First-principles data

When Bi₂Ni [Pa3̄, cubic] is calculated with MACE-MPA-0 (machine-learned potential), the formation energy is 0.02 eV per atom.